## Al2SnTe [I-42d], T = 600 K
r2SCAN+rVV10 results
median mean free path of heat-carrying phonons: 110 nm
median group speed of heat-conducting phonon modes: 2.3 km/s
median lifetime of heat-carrying phonons: 47 ps

## Cd2GeSiP4 [I-4], T = 600 K
r²SCAN results
median mean free path of heat-carrying phonons: 210 nm
median group speed of heat-conducting phonon modes: 2.7 km/s
median lifetime of heat-carrying phonons: 60 ps